transition-state theory on rev-vdW-DF2//r²SCAN+rVV10 (no better than guessing on published processes) predicts that the initial uptake of RuO4 with no inhibitor on pair of bare Ru(0001) and, as its reference, amorphous HfO2 with 6.7 OH/nm² (at 10 Pa precursor) (remark: this method missed its lab check on sticking probabilities; first steps on ideal surfaces, not a film's selectivity; one patch of a glass that a learned potential made; the limits are for a further step that takes 1 s or no time; this approach missed its lab check on selectivity; uptake on Ru(0001) may be too high) has a lower limit of log10 of the uptake rate on Ru(0001) over that on HfO2 (150 °C) of 12.6, a lower limit of log10 of the uptake rate on Ru(0001) over that on HfO2 (250 °C) of 11.1, a lower limit of log10 of the uptake rate on Ru(0001) over that on HfO2 (350 °C) of 10.0, a upper limit of log10 of the uptake rate on Ru(0001) over that on HfO2 (150 °C) of 21.7, a upper limit of log10 of the uptake rate on Ru(0001) over that on HfO2 (250 °C) of 21.0 and a upper limit of log10 of the uptake rate on Ru(0001) over that on HfO2 (350 °C) of 20.5.